First-principles data

* Sc₂MgGa₂ in P4/mbm, crystal structure from r2SCAN: r2SCAN + SOC + Boltzmann transport with a constant mean free path (remark: not checked against measurements) orbital contribution to the transverse MR ratio (3-axis avg., B·λ = 100 T·nm) 2.6 %, orbital contribution to the transverse MR ratio (3-axis avg., B·λ = 1000 T·nm) 60 %, orbital Δρ∥/ρ0 averaged over three axes at Bℓ = 100 T·nm 1.1 %, orbital Δρ∥/ρ0 averaged over three axes at Bℓ = 1000 T·nm 18 %
* BaCu2Ga in R-3m, r2SCAN structure: HSE06 + Boltzmann transport with a constant mean free path (remark: not checked against measurements) orbital contribution to the transverse MR ratio (3-axis avg., B·λ = 100 T·nm) 1.3 %, orbital contribution to the transverse MR ratio (3-axis avg., B·λ = 1000 T·nm) 42 %, orbital Δρ∥/ρ0 averaged over three axes at Bℓ = 100 T·nm 0.45 %, orbital Δρ∥/ρ0 averaged over three axes at Bℓ = 1000 T·nm 13 %
* LaMo₆S₈ in R-3, crystal structure from r2SCAN: HSE06 + Boltzmann transport with a constant mean free path (remark: not checked against measurements) orbital contribution to the transverse MR ratio (3-axis avg., B·λ = 100 T·nm) 1.3 %, orbital contribution to the transverse MR ratio (3-axis avg., B·λ = 1000 T·nm) 31 %, orbital Δρ∥/ρ0 averaged over three axes at Bℓ = 100 T·nm 0.52 %, orbital Δρ∥/ρ0 averaged over three axes at Bℓ = 1000 T·nm 17 %
* L21 ScCu₂Ga, crystal structure from r2SCAN: LAK + Boltzmann transport with a constant mean free path (remark: not checked against measurements) orbital contribution to the transverse MR ratio (3-axis avg., B·λ = 100 T·nm) 0.75 %, orbital contribution to the transverse MR ratio (3-axis avg., B·λ = 1000 T·nm) 42 %, orbital Δρ∥/ρ0 averaged over three axes at Bℓ = 100 T·nm 0.24 %, orbital Δρ∥/ρ0 averaged over three axes at Bℓ = 1000 T·nm 4.4 %
* CsHgBr₃ in Pm-3m, crystal structure from r2SCAN: HSE06 + Boltzmann transport with a constant mean free path (remark: not checked against measurements; without dispersion, so weakly bound layers or chains may lie too far apart; its Fermi surface is small, so slight doping could change this greatly) orbital contribution to the transverse MR ratio (3-axis avg., B·λ = 100 T·nm) 4.3 %, orbital contribution to the transverse MR ratio (3-axis avg., B·λ = 1000 T·nm) 100 %, orbital Δρ∥/ρ0 averaged over three axes at Bℓ = 100 T·nm 0.19 %, orbital Δρ∥/ρ0 averaged over three axes at Bℓ = 1000 T·nm 0.70 %
* CaZn2 in P63/mmc, r2SCAN structure: LAK + Boltzmann transport with a constant mean free path (remark: not checked against measurements) orbital contribution to the transverse MR ratio (3-axis avg., B·λ = 100 T·nm) 2.4 %, orbital contribution to the transverse MR ratio (3-axis avg., B·λ = 1000 T·nm) 54 %, orbital Δρ∥/ρ0 averaged over three axes at Bℓ = 100 T·nm 1.0 %, orbital Δρ∥/ρ0 averaged over three axes at Bℓ = 1000 T·nm 15 %
* hexagonal NbB₂, crystal structure from r2SCAN: PBEsol + Boltzmann transport with a constant mean free path (remark: not checked against measurements) orbital contribution to the transverse MR ratio (3-axis avg., B·λ = 100 T·nm) 1.0 %, orbital contribution to the transverse MR ratio (3-axis avg., B·λ = 1000 T·nm) 24 %, orbital Δρ∥/ρ0 averaged over three axes at Bℓ = 100 T·nm 0.41 %, orbital Δρ∥/ρ0 averaged over three axes at Bℓ = 1000 T·nm 13 %
* SrNi₃Ge₂ in P6₃/mmc, crystal structure from r2SCAN: PBEsol + Boltzmann transport with a constant mean free path (remark: not checked against measurements) orbital contribution to the transverse MR ratio (3-axis avg., B·λ = 100 T·nm) 1.9 %, orbital contribution to the transverse MR ratio (3-axis avg., B·λ = 1000 T·nm) 41 %, orbital Δρ∥/ρ0 averaged over three axes at Bℓ = 100 T·nm 0.87 %, orbital Δρ∥/ρ0 averaged over three axes at Bℓ = 1000 T·nm 7.5 %
* La₅B₂N₆ in C2/m, relaxed using the r2SCAN functional, b the shortest axis and a the longest: PBEsol + Boltzmann transport with a constant mean free path (remark: not checked against measurements) orbital contribution to the transverse MR ratio (3-axis avg., B·λ = 100 T·nm) 0.40 %, orbital contribution to the transverse MR ratio (3-axis avg., B·λ = 1000 T·nm) 25 %, orbital Δρ∥/ρ0 averaged over three axes at Bℓ = 100 T·nm 0.070 %, orbital Δρ∥/ρ0 averaged over three axes at Bℓ = 1000 T·nm 3.6 %
* LuNi₄B in P6/mmm, crystal structure from r2SCAN: LAK + Boltzmann transport with a constant mean free path (remark: not checked against measurements) orbital contribution to the transverse MR ratio (3-axis avg., B·λ = 100 T·nm) 2.9 %, orbital contribution to the transverse MR ratio (3-axis avg., B·λ = 1000 T·nm) 57 %, orbital Δρ∥/ρ0 averaged over three axes at Bℓ = 100 T·nm 1.6 %, orbital Δρ∥/ρ0 averaged over three axes at Bℓ = 1000 T·nm 27 %
* LaNiIn in P-62m, crystal structure from r2SCAN: HSE06 + Boltzmann transport with a constant mean free path (remark: not checked against measurements) orbital contribution to the transverse MR ratio (3-axis avg., B·λ = 100 T·nm) 2.3 %, orbital contribution to the transverse MR ratio (3-axis avg., B·λ = 1000 T·nm) 64 %, orbital Δρ∥/ρ0 averaged over three axes at Bℓ = 100 T·nm 1.1 %, orbital Δρ∥/ρ0 averaged over three axes at Bℓ = 1000 T·nm 21 %
* NaPt₃O₄ in Pm-3n, crystal structure from r2SCAN: PBEsol + Boltzmann transport with a constant mean free path (remark: not checked against measurements) orbital contribution to the transverse MR ratio (3-axis avg., B·λ = 100 T·nm) 1.6 %, orbital contribution to the transverse MR ratio (3-axis avg., B·λ = 1000 T·nm) 36 %, orbital Δρ∥/ρ0 averaged over three axes at Bℓ = 100 T·nm 0.22 %, orbital Δρ∥/ρ0 averaged over three axes at Bℓ = 1000 T·nm 2.6 %
* Sr₅Al₉ in R-3m, crystal structure from r2SCAN: r2SCAN + Boltzmann transport with a constant mean free path (remark: not checked against measurements) orbital contribution to the transverse MR ratio (3-axis avg., B·λ = 100 T·nm) 3.6 %, orbital contribution to the transverse MR ratio (3-axis avg., B·λ = 1000 T·nm) 100 %, orbital Δρ∥/ρ0 averaged over three axes at Bℓ = 100 T·nm 2.0 %, orbital Δρ∥/ρ0 averaged over three axes at Bℓ = 1000 T·nm 32 %
* IrO₂ in P4₂/mnm, crystal structure from r2SCAN: PBEsol + Boltzmann transport with a constant mean free path (remark: not checked against measurements) orbital contribution to the transverse MR ratio (3-axis avg., B·λ = 100 T·nm) 0.22 %, orbital contribution to the transverse MR ratio (3-axis avg., B·λ = 1000 T·nm) 11 %, orbital Δρ∥/ρ0 averaged over three axes at Bℓ = 100 T·nm 0.10 %, orbital Δρ∥/ρ0 averaged over three axes at Bℓ = 1000 T·nm 6.0 %
* BaAu₂ in P6/mmm, crystal structure from r2SCAN: r2SCAN + Boltzmann transport with a constant mean free path (remark: not checked against measurements) orbital contribution to the transverse MR ratio (3-axis avg., B·λ = 100 T·nm) 1.3 %, orbital contribution to the transverse MR ratio (3-axis avg., B·λ = 1000 T·nm) 42 %, orbital Δρ∥/ρ0 averaged over three axes at Bℓ = 100 T·nm 0.79 %, orbital Δρ∥/ρ0 averaged over three axes at Bℓ = 1000 T·nm 12 %
* LaPdCd in P-62m, crystal structure from r2SCAN: r2SCAN + SOC + Boltzmann transport with a constant mean free path (remark: not checked against measurements) orbital contribution to the transverse MR ratio (3-axis avg., B·λ = 100 T·nm) 3.0 %, orbital contribution to the transverse MR ratio (3-axis avg., B·λ = 1000 T·nm) 66 %, orbital Δρ∥/ρ0 averaged over three axes at Bℓ = 100 T·nm 1.5 %, orbital Δρ∥/ρ0 averaged over three axes at Bℓ = 1000 T·nm 28 %
* NaBi in P4/mmm, crystal structure from r2SCAN: PBEsol + Boltzmann transport with a constant mean free path (remark: not checked against measurements; without dispersion, so weakly bound layers or chains may lie too far apart; the lattice has imaginary phonons at 295 K in one or more functionals) orbital contribution to the transverse MR ratio (3-axis avg., B·λ = 100 T·nm) 1.3 %, orbital contribution to the transverse MR ratio (3-axis avg., B·λ = 1000 T·nm) 31 %, orbital Δρ∥/ρ0 averaged over three axes at Bℓ = 100 T·nm 0.35 %, orbital Δρ∥/ρ0 averaged over three axes at Bℓ = 1000 T·nm 6.5 %
* LiMgAuSn in F-43m, crystal structure from r2SCAN: HSE06 + Boltzmann transport with a constant mean free path (remark: not checked against measurements; the lattice has imaginary phonons at 295 K in one or more functionals) orbital contribution to the transverse MR ratio (3-axis avg., B·λ = 100 T·nm) 2.1 %, orbital contribution to the transverse MR ratio (3-axis avg., B·λ = 1000 T·nm) 68 %, orbital Δρ∥/ρ0 averaged over three axes at Bℓ = 100 T·nm 1.8 %, orbital Δρ∥/ρ0 averaged over three axes at Bℓ = 1000 T·nm 26 %
* ZrRhGe in Pnma, after r2SCAN structural relaxation, unit cell with b < a < c: HSE06 + Boltzmann transport with a constant mean free path (remark: not checked against measurements) orbital contribution to the transverse MR ratio (3-axis avg., B·λ = 100 T·nm) 0.79 %, orbital contribution to the transverse MR ratio (3-axis avg., B·λ = 1000 T·nm) 26 %, orbital Δρ∥/ρ0 averaged over three axes at Bℓ = 100 T·nm 0.30 %, orbital Δρ∥/ρ0 averaged over three axes at Bℓ = 1000 T·nm 12 %
* LuB₁₂ in Fm-3m, crystal structure from r2SCAN: r2SCAN + Boltzmann transport with a constant mean free path (remark: not checked against measurements) orbital contribution to the transverse MR ratio (3-axis avg., B·λ = 100 T·nm) 0.32 %, orbital contribution to the transverse MR ratio (3-axis avg., B·λ = 1000 T·nm) 14 %, orbital Δρ∥/ρ0 averaged over three axes at Bℓ = 100 T·nm 0.15 %, orbital Δρ∥/ρ0 averaged over three axes at Bℓ = 1000 T·nm 5.3 %
* antiperovskite La3InN in Pm-3m, r2SCAN structure: LAK + Boltzmann transport with a constant mean free path (remark: not checked against measurements; without dispersion, so weakly bound layers or chains may lie too far apart) orbital contribution to the transverse MR ratio (3-axis avg., B·λ = 100 T·nm) 1.1 %, orbital contribution to the transverse MR ratio (3-axis avg., B·λ = 1000 T·nm) 19 %, orbital Δρ∥/ρ0 averaged over three axes at Bℓ = 100 T·nm 0.27 %, orbital Δρ∥/ρ0 averaged over three axes at Bℓ = 1000 T·nm 2.8 %
* AgO in P4₂/mmc, crystal structure from r2SCAN: r2SCAN + Boltzmann transport with a constant mean free path (remark: not checked against measurements) orbital contribution to the transverse MR ratio (3-axis avg., B·λ = 100 T·nm) 0.73 %, orbital contribution to the transverse MR ratio (3-axis avg., B·λ = 1000 T·nm) 24 %, orbital Δρ∥/ρ0 averaged over three axes at Bℓ = 100 T·nm 0.25 %, orbital Δρ∥/ρ0 averaged over three axes at Bℓ = 1000 T·nm 8.0 %
* ScAg₂ in I4/mmm, crystal structure from r2SCAN: r2SCAN + Boltzmann transport with a constant mean free path (remark: not checked against measurements) orbital contribution to the transverse MR ratio (3-axis avg., B·λ = 100 T·nm) 0.43 %, orbital contribution to the transverse MR ratio (3-axis avg., B·λ = 1000 T·nm) 18 %, orbital Δρ∥/ρ0 averaged over three axes at Bℓ = 100 T·nm 0.23 %, orbital Δρ∥/ρ0 averaged over three axes at Bℓ = 1000 T·nm 10 %
* PdSn3 in Cmce, r2SCAN structure, axes b < c < a: HSE06 + Boltzmann transport with a constant mean free path (remark: not checked against measurements) orbital contribution to the transverse MR ratio (3-axis avg., B·λ = 100 T·nm) 5.0 %, orbital contribution to the transverse MR ratio (3-axis avg., B·λ = 1000 T·nm) 85 %, orbital Δρ∥/ρ0 averaged over three axes at Bℓ = 100 T·nm 2.6 %, orbital Δρ∥/ρ0 averaged over three axes at Bℓ = 1000 T·nm 30 %
* Na₂In in C222₁, structure optimized with r2SCAN, axes chosen so that b > c > a: HSE06 + Boltzmann transport with a constant mean free path (remark: not checked against measurements; its Fermi surface is small, so slight doping could change this greatly) orbital contribution to the transverse MR ratio (3-axis avg., B·λ = 100 T·nm) 4.4 %, orbital contribution to the transverse MR ratio (3-axis avg., B·λ = 1000 T·nm) 220 %, orbital Δρ∥/ρ0 averaged over three axes at Bℓ = 100 T·nm 0.66 %, orbital Δρ∥/ρ0 averaged over three axes at Bℓ = 1000 T·nm 5.7 %
* Ta₂N in P-3m1, crystal structure from r2SCAN: r2SCAN + SOC + Boltzmann transport with a constant mean free path (remark: not checked against measurements) orbital contribution to the transverse MR ratio (3-axis avg., B·λ = 100 T·nm) 1.0 %, orbital contribution to the transverse MR ratio (3-axis avg., B·λ = 1000 T·nm) 26 %, orbital Δρ∥/ρ0 averaged over three axes at Bℓ = 100 T·nm 0.40 %, orbital Δρ∥/ρ0 averaged over three axes at Bℓ = 1000 T·nm 12 %
* Na₂PdH₂ in I4/mmm, crystal structure from r2SCAN: PBEsol + Boltzmann transport with a constant mean free path (remark: not checked against measurements) orbital contribution to the transverse MR ratio (3-axis avg., B·λ = 100 T·nm) 1.3 %, orbital contribution to the transverse MR ratio (3-axis avg., B·λ = 1000 T·nm) 63 %, orbital Δρ∥/ρ0 averaged over three axes at Bℓ = 100 T·nm 1.2 %, orbital Δρ∥/ρ0 averaged over three axes at Bℓ = 1000 T·nm 31 %
* SrNiGe in Pnma, after r2SCAN structural relaxation, unit cell with b < a < c: r2SCAN + SOC + Boltzmann transport with a constant mean free path (remark: not checked against measurements) orbital contribution to the transverse MR ratio (3-axis avg., B·λ = 100 T·nm) 2.1 %, orbital contribution to the transverse MR ratio (3-axis avg., B·λ = 1000 T·nm) 52 %, orbital Δρ∥/ρ0 averaged over three axes at Bℓ = 100 T·nm 0.49 %, orbital Δρ∥/ρ0 averaged over three axes at Bℓ = 1000 T·nm 13 %
* ZrNi₄P₂ in P4₂/mnm, crystal structure from r2SCAN: LAK + Boltzmann transport with a constant mean free path (remark: not checked against measurements) orbital contribution to the transverse MR ratio (3-axis avg., B·λ = 100 T·nm) 1.8 %, orbital contribution to the transverse MR ratio (3-axis avg., B·λ = 1000 T·nm) 44 %, orbital Δρ∥/ρ0 averaged over three axes at Bℓ = 100 T·nm 0.65 %, orbital Δρ∥/ρ0 averaged over three axes at Bℓ = 1000 T·nm 13 %
* Zr₃O in P6₃22, crystal structure from r2SCAN: HSE06 + Boltzmann transport with a constant mean free path (remark: not checked against measurements) orbital contribution to the transverse MR ratio (3-axis avg., B·λ = 100 T·nm) 1.0 %, orbital contribution to the transverse MR ratio (3-axis avg., B·λ = 1000 T·nm) 23 %, orbital Δρ∥/ρ0 averaged over three axes at Bℓ = 100 T·nm 0.52 %, orbital Δρ∥/ρ0 averaged over three axes at Bℓ = 1000 T·nm 9.6 %
* HfCuGe2 in P4/nmm, r2SCAN structure: HSE06 + Boltzmann transport with a constant mean free path (remark: not checked against measurements) orbital contribution to the transverse MR ratio (3-axis avg., B·λ = 100 T·nm) 1.9 %, orbital contribution to the transverse MR ratio (3-axis avg., B·λ = 1000 T·nm) 55 %, orbital Δρ∥/ρ0 averaged over three axes at Bℓ = 100 T·nm 1.2 %, orbital Δρ∥/ρ0 averaged over three axes at Bℓ = 1000 T·nm 30 %
* Y₅Pd₂In₄ in Pbam, structure optimized with r2SCAN, axes chosen so that b > a > c: HSE06 + Boltzmann transport with a constant mean free path (remark: not checked against measurements) orbital contribution to the transverse MR ratio (3-axis avg., B·λ = 100 T·nm) 3.5 %, orbital contribution to the transverse MR ratio (3-axis avg., B·λ = 1000 T·nm) 72 %, orbital Δρ∥/ρ0 averaged over three axes at Bℓ = 100 T·nm 1.4 %, orbital Δρ∥/ρ0 averaged over three axes at Bℓ = 1000 T·nm 19 %